Calculations on a trigonal MgCl$_2$(0001)/cubic InSb(110) junction with r2SCAN+rVV10 with HSE06 band edges yield a VBO (MgCl$_2$ − InSb) of -4.43 eV and a CBO (MgCl$_2$ − InSb) of 2.48 eV.
Calculations on a hexagonal PbI$_2$(0001) [4H polytype]/orthorhombic Sb$_2$Se$_3$(100) junction with r2SCAN+rVV10 with HSE06 band edges yield a VBO (PbI$_2$ − Sb$_2$Se$_3$) of -1.07 eV and a CBO (PbI$_2$ − Sb$_2$Se$_3$) of -0.214 eV.
With r2SCAN+rVV10 with HSE06 band edges, we obtain for a cubic NaBr(100)/orthorhombic Sb$_2$Se$_3$(100) junction a VBO (NaBr − Sb$_2$Se$_3$) of -1.40 eV and a CBO (NaBr − Sb$_2$Se$_3$) of 2.59 eV.
With r2SCAN+rVV10 with HSE06 band edges, we obtain for a rock-salt LiF(100)/cubic CdTe(100) junction a VBO (LiF − CdTe) of -5.01 eV and a CBO (LiF − CdTe) of 5.55 eV.
Calculations on an orthorhombic SrHfO$_3$(001)/orthorhombic LaInO$_3$(100) junction with r2SCAN+rVV10 with HSE06 band edges yield a VBO (SrHfO$_3$ − LaInO$_3$) of -0.326 eV and a CBO (SrHfO$_3$ − LaInO$_3$) of 1.07 eV.
With r2SCAN+rVV10 with HSE06 band edges, we obtain for an orthorhombic Si$_2$CN$_4$(100)/tetragonal ZnSnAs$_2$(110) junction a VBO (Si$_2$CN$_4$ − ZnSnAs$_2$) of -1.68 eV and a CBO (Si$_2$CN$_4$ − ZnSnAs$_2$) of 3.45 eV.
With r2SCAN+rVV10 with HSE06 band edges, we obtain for a cubic SrO(100)/antiperovskite Sr$_3$BiN(110) junction, coincidence cell 2 a VBO (SrO − Sr$_3$BiN) of -3.24 eV and a CBO (SrO − Sr$_3$BiN) of 0.814 eV.
With r2SCAN+rVV10 with HSE06 band edges, we obtain for a rhombohedral CuAlO$_2$(01$\bar{1}$2)/orthorhombic CsPbBr$_3$(010) junction a VBO (CuAlO$_2$ − CsPbBr$_3$) of -0.607 eV and a CBO (CuAlO$_2$ − CsPbBr$_3$) of 1.22 eV.
Calculations on a cubic SrSe(100)/loellingite FeAs$_2$(101) junction with r2SCAN+rVV10 with HSE06 band edges yield a VBO (SrSe − FeAs$_2$) of -0.545 eV and a CBO (SrSe − FeAs$_2$) of 1.07 eV.
Calculations on Fm-3m NaCl(100) on P21/c Pb2O3(10-1), fit 2 with r2SCAN+rVV10 with HSE06 band edges yield a VBO (NaCl − Pb$_2$O$_3$) of -1.53 eV and a CBO (NaCl − Pb$_2$O$_3$) of 3.17 eV.
With r2SCAN+rVV10 with HSE06 band edges, we obtain for a hexagonal ZnO(0001)A/trigonal SnS$_2$(0001) junction a VBO (ZnO − SnS$_2$) of -0.912 eV and a CBO (ZnO − SnS$_2$) of -0.673 eV.
With r2SCAN+rVV10 with HSE06 band edges, we obtain for P-3m1 HfSe2(0001) on Ama2 Sr2SnS4(010) a VBO (HfSe$_2$ − Sr$_2$SnS$_4$) of -0.151 eV and a CBO (HfSe$_2$ − Sr$_2$SnS$_4$) of -2.74 eV.
With r2SCAN+rVV10 with HSE06 band edges, we obtain for a rhombohedral BaGeF$_6$(10$\bar{1}$0)/HfO$_2$(010) [Pbca] junction a VBO (BaGeF$_6$ − HfO$_2$) of -2.57 eV and a CBO (BaGeF$_6$ − HfO$_2$) of -0.0288 eV.
Calculations on a cubic CaS(100)/monoclinic Ga$_2$Se$_3$(010) junction with r2SCAN+rVV10 with HSE06 band edges yield a VBO (CaS − Ga$_2$Se$_3$) of -1.10 eV and a CBO (CaS − Ga$_2$Se$_3$) of 0.243 eV.
With r2SCAN+rVV10 with HSE06 band edges, we obtain for a cubic RuSi(100)/tetragonal Sr$_4$As$_2$O(001) junction a VBO (RuSi − Sr$_4$As$_2$O) of 0.457 eV and a CBO (RuSi − Sr$_4$As$_2$O) of -0.595 eV.
With r2SCAN+rVV10 with HSE06 band edges, we obtain for a trigonal MgO$_2$H$_2$(0001)/trigonal SrMg$_2$Bi$_2$(0001) junction, coincidence cell 2 a VBO (MgO$_2$H$_2$ − SrMg$_2$Bi$_2$) of -4.68 eV and a CBO (MgO$_2$H$_2$ − SrMg$_2$Bi$_2$) of 1.30 eV.
Calculations on an orthorhombic CaZrO$_3$(010)/orthorhombic SrZrO$_3$(010) junction with r2SCAN+rVV10 with HSE06 band edges yield a VBO (CaZrO$_3$ − SrZrO$_3$) of -0.184 eV and a CBO (CaZrO$_3$ − SrZrO$_3$) of 0.145 eV.
With r2SCAN+rVV10 with HSE06 band edges, we obtain for a cubic BP(110)/tetragonal AlInP$_2$(112) [zincblende (110)] junction a VBO (BP − AlInP$_2$) of 0.423 eV and a CBO (BP − AlInP$_2$) of 0.187 eV.
With r2SCAN+rVV10 with HSE06 band edges, we obtain for a tetragonal CaMoO$_4$(001)/orthorhombic GeAsSe(001) junction a VBO (CaMoO$_4$ − GeAsSe) of -2.25 eV and a CBO (CaMoO$_4$ − GeAsSe) of 0.295 eV.
With r2SCAN+rVV10 with HSE06 band edges, we obtain for a cubic CaSe(100)/tetragonal LaOBr(001) junction a VBO (CaSe − LaOBr) of 2.32 eV and a CBO (CaSe − LaOBr) of 0.142 eV.
Calculations on a cubic KCl(100)/trigonal Te(10$\bar{1}$0) junction, coincidence cell 2 with r2SCAN+rVV10 with HSE06 band edges yield a VBO (KCl − Te) of -2.68 eV and a CBO (KCl − Te) of 3.51 eV.
Calculations on P-4m2 AlInAs2(100) [zincblende (110)] on R3m InSe(0001) with r2SCAN+rVV10 with HSE06 band edges yield a VBO (AlInAs$_2$ − InSe) of 0.459 eV and a CBO (AlInAs$_2$ − InSe) of 0.733 eV.
With r2SCAN+rVV10 with HSE06 band edges, we obtain for a cubic SrF$_2$(111)/tetragonal Zr$_3$GeO$_8$(001) junction a VBO (SrF$_2$ − Zr$_3$GeO$_8$) of -2.35 eV and a CBO (SrF$_2$ − Zr$_3$GeO$_8$) of 1.01 eV.
With r2SCAN+rVV10 with HSE06 band edges, we obtain for P63mc CdS(0001)A on C2/c Bi2Se3O10(100) a VBO (CdS − Bi$_2$Se$_3$O$_{10}$) of 1.33 eV and a CBO (CdS − Bi$_2$Se$_3$O$_{10}$) of -1.17 eV.